Simulation summary

Crystal; Symmetry; Case; Functional; Remark; Result
gas-phase dissociative ionization e⁻ + MoO2(NEtMe) → MoO(NEtMe)⁺ + O + 2 e⁻; -; -; ωB97M-V//ωB97X-D3(BJ); not checked against measurements; thermochemical threshold E_th(0 K) 13.53 eV
otherwise hydrogen-terminated 4H-SiC(000-1) surface with steps one bilayer high; -; reaction SiHCl3(g) → SiHCl2* + Cl* (dissociative adsorption) at two neighbouring atoms of a step's edge (bare Si and bare Si), 2.62 nm² cell; HSE06-D3(BJ)//r2SCAN+rVV10; "not checked against measurements; a structure isn't fully relaxed; its electronic state is in doubt"; "ΔE_ads before reaction (negative if bound) -0.56 eV; E(product) − E(separated reactants) -3.59 eV"
bare Ru(0001); -; inhibitor layer of butanoic acid (bound by nPrCOOH → C4H7O2* + ½ H2), 1.57 nm² cell, 0.6 molecules per nm²; r2SCAN+rVV10; -; work function 4.62 eV
tetragonal P42/nmc Hf0.5Zr0.5O2 with In and Nb substituting 12.5% and 12.5% of the cations, respectively; -; stress-free, one quasi-random Hf12Zr12In4Nb4O64 cell; DFT-r2SCAN; the same calculation in r2SCAN+rVV10 missed its lab check; ΔE relative to the polar Pca2_1 phase 32.7 meV per formula unit
non-crystalline In–Ga–Zn oxide with [In]:[Ga]:[Zn] = 1:3:2; -; "O atom (bonded to 2 Ga and 1 Zn; to 1 In, 1 Ga and 1 Zn without the defect; 2.31 Å from the defect) at interstitial H (charge -1; as H on metal; nearest metals In at 1.7 Å, Zn at 1.9 Å, Ga at 2.3 Å, Ga at 2.9 Å and In at 3.3 Å)"; DFT-r2SCAN; "such values missed their lab check; a learned potential made the glass; usually not the lowest form at this charge"; "nuclear quadrupole coupling constant C_Q of ¹⁷O 3.44 MHz; electric-field-gradient (EFG) asymmetry η 0.76"
gas-phase adduct of MoBr4 with Si2H6 preceding oxidative addition to form Mo(SiH3)2Br4; -; triplet; ωB97X-D3(BJ); -; "bond length d_Si–Si of the cleaving bond 2.33 Å; Mayer bond order of the breaking Si–Si bond 0.92; Mo–Si bond length (shorter bond formed by the reaction) 3.17 Å; Mayer bond order (MBO) of the shorter Mo–Si bond made in the reaction 0.19; Mo–Si distance for the longer bond formed in the reaction 4.03 Å; Mo–Si bond order (Mayer) for the longer of the bonds formed in the reaction 0.00"
amorphous In-Ga mixed oxide with a molar In-to-Ga ratio of 2:1; -; "O atom (of a hydroxyl; neighbours Ga at 1.83 Å (which has 4 O), In at 2.16 Å (6 O); H at 0.979 Å; 0.98 Å from the defect) at interstitial H (charge -1; as a hydroxyl; nearest metals Ga at 2.3 Å, In at 2.6 Å, Ga at 2.7 Å, In at 3.0 Å and Ga at 3.5 Å)"; DFT-r2SCAN; "not checked against measurements; a learned potential made the glass; it may ionize in a larger cell; metals trap two of the electrons, and in HSE06 such forms are almost never as stable as charge +1; includes a lasting rearrangement of the glass; without the cell's charged background, about 0.2 eV higher per unit of positive charge; with the core hole its sign may differ"; "initial-state oxygen 1s core-electron binding energy minus its mean value in the film without defects 1.21 eV; initial-state chemical shift of the O 1s XPS binding energy from the same atom's defect-free value 1.12 eV"
a-Si:H (10% H, H12Si108 cell); -; reaction Si-H + H2 → Si-H + H2 of one molecule with one Si-H bond, at one 1.5 Å bond picked as typical, with the attacked Si bonded to H at 1.50, Si at 2.33, Si at 2.35 and Si at 2.48 Å, and the leaving H to 1 Si; r2SCAN+rVV10; "a learned potential made the glass; other bonds change too; some cells of the glass have a lower form"; transition-state ΔZPE with respect to the free molecule and the bare glass 0.04 eV
L12 ScGa3; -; r2SCAN structure; LAK; -; "ballistic conductance per unit area across the (001) plane 0.773 ×10¹⁵ S/m²; ballistic conductance per unit area across the (110) plane 0.768 ×10¹⁵ S/m²; ballistic conductance per unit area across the (111) plane 0.750 ×10¹⁵ S/m²"
the reaction CH2C* → CHC* + H* on Si-terminated C49-TiSi2(021) (axes a < c < b); -; -; r2SCAN+rVV10//rev-vdW-DF2; not checked against measurements; surface reaction energy ΔE, each adsorbate in its own cell 0.05 eV
slab model of the orthorhombic Pca21 Hf0.5Zr0.5O2 (010) surface (free-standing, 2 cation layers); -; polar axis c, Hf and Zr in alternate planes, with 2 × (O replaced by 2 F) on each face per 27 Å² cell; r2SCAN+rVV10; "not checked against measurements; it may have no barrier to the lower form; only metastable"; "average bond length of surface F bonded to 1 cation 1.88 Å; mean q_Bader of surface F bound to 1 cation -0.64 e; mean cation–F bond length for 2-coordinate F at the surface 2.13 Å; average Bader charge on surface F atoms bonded to 2 cations -0.75 e; mean cation–O bond length for 4-coordinate O at the surface 2.18 Å; average Bader charge on surface O atoms bonded to 4 cations -1.34 e"
unimolecular decomposition HfF4(CO)⁻ → F⁻ + HfF3(CO) in vacuum; -; -; ωB97M-V//ωB97X-D3(BJ); not checked against measurements; E_diss at 0 K 4.39 eV
N2* → 2 N* on the Si-terminated (10-12) surface of TaSi2; -; -; r2SCAN+rVV10//rev-vdW-DF2; "not checked against measurements; the surface itself rearranges"; surface reaction energy ΔE, each adsorbate in its own cell -2.45 eV
PtSi; Pnma; nitrogen displaced off-center from the silicon lattice site; LAK + defect scattering theory; "not checked against measurements; the crystal distorts easily, so it may depend on the cell; a host atom left its site as it relaxed; may depend on the cell's size"; direction-averaged residual resistivity per atomic percent in the dilute limit 55.6 μΩ cm per at.%
Si–O bond cleavage in Si(OSiH3)(OH)2-OSiH3 (a cluster model of SiO2) by HF in aqueous solution; -; 6 further explicit waters, etchant at 1 mol/L, associative path; r2SCAN-D4/SMD//B3LYP-D4; this method missed its lab check; "relative Gibbs energy of the pre-reactive complex (25 °C, separated reactants as zero) 10.3 kJ mol⁻¹; free energy of the Si–F bond-forming transition state TS1 relative to the isolated reactants at 25 °C 52.1 kJ mol⁻¹; ΔG for forming the first intermediate, an adduct, from the separate reactants at 25 °C 32.6 kJ mol⁻¹; free energy at 25 °C of the second activated complex (2 hydrogen transfers) relative to the sum of the individual reactant free energies 33.6 kJ mol⁻¹; Gibbs free energy of the second intermediate (adduct) relative to the separated reactants at 25 °C 37.0 kJ mol⁻¹; Gibbs energy ΔG of the post-reactive complex relative to the reactants at infinite separation (25 °C) 13.2 kJ mol⁻¹"
dissociation of [BF3(OH)]⁻ into [BOF3]²⁻ and H⁺ in water; -; -; PBE0-D3(BJ)/SMD//B3LYP-D4 with 12 explicit outer waters; "the same calculation in ωB97M-V/SMD missed its lab check; the method's mean absolute error on like measurements is 2.2 log units"; acid ionization constant (pK_a) at 25 °C 14.4